First-principles data

Compound & Space group & Theory & Density-of-states mass of the holes in HSE06 [mₑ] \\
\hline
CdBeSe2 & P41212 & HSE06 with spin-orbit coupling where it matters, at 300 K & 0.94 \\